Calculated properties

Within PBEsol+DMFT, the (110) surface of Mg2Sc2MnS6 (C2/m, #12) (5.2 Å slab) is found to have a computed Eg of 1.38 eV.

Within r²SCAN, a neutral arsenic-site vacancy (V_As) (next to 2 Ga and 2 In) in In2Ga3AlAs6 (P2, #3) (24-atom cell, chemical potentials of the pure elements) is found to have a formation enthalpy of 2.93 eV.

1T-ZrTe2 (P-3m1) was studied in LDA (VWN), where its density of states within about 0.4 eV of the Fermi energy equals 0.320 states/eV per atom.

La3SeO3 (R-3, #148) was studied in HSE06, where its enthalpy of formation equals -3.22 eV/atom.

Within r²SCAN, SrMg6Au4 (P-6m2) is found to have a lattice constant a of 7.838 angstrom and a length of lattice vector c of 4.359 angstrom.

Within HSE06, In5GaP4As2 (Cm) is found to have a volume per atom of 25.6 Å3/atom.

The (100) surface of ordered Ga0.2Al0.8Sb (I-4m2, #119) (4.4 Å slab) was studied in HSE03, where its computed direct band gap equals 1.801 eV. As measured, Ga0.2Al0.8Sb (alloy, F-43m) has a band gap of 1.49 eV (300 K, cast ingot, p-type 8.6e17 to 2.8e18 cm-3, optical).

A lead-for-tantalum substitution (Pb_Ta) (next to 8 Nb) in Ta4Nb5 (P-3m1, #164) (substitution level 1/16) was studied in GGA-PBEsol, where its energy of substitution equals 0.59 eV.

MgPb3S4 (C2/m, #12) was studied in HSE06, where its computed Eg equals 1.16 eV.

The (110) surface of Ti2CoZn (P4/mmm, #123) (10.6 Å slab) was studied in r2SCAN+rVV10, where its density of states within about 0.2 eV of the Fermi energy equals 0.781 states/eV per atom, its spin polarisation near the Fermi level equals 36.12 % and its largest local magnetic moment (spin contribution) equals 1.528 μ_B.

Within BEEF-vdW, a lead-for-indium substitution (Pb_In) in La2InBi5 (Cmmm, #65) (substitution level 1/4) is found to have a density of states within about 0.4 eV of the Fermi energy of 0.619 states/eV per atom.

Within HSE06, a (001) film of Sc3Zr2Co2 (about 15 Å thick (on the ordered crystal's own axes), with Y for the outermost Sc) is found to have a vacuum work function of 2.54 eV.

FeGa2Al6 (P-62m, #189) was studied in MS-B86bl (remark: doubtful: it includes the strain energy of another functional's geometry), where its enthalpy of formation equals -0.12 eV/atom.

The (100) surface of Hf3NiGe2 (Pnma) (15.9 Å film) was studied in HSE06, where its computed Eg equals 0.00 eV.

Within GGA-PBEsol, an isolated sheet of InGa5TeSe5 (remark: doubtful) is found to have an ionisation energy of 5.56 eV.

Cr2CoNi5 (I4/mmm, #139) was studied in r²SCAN (remark: doubtful), where its K0 equals 190 GPa.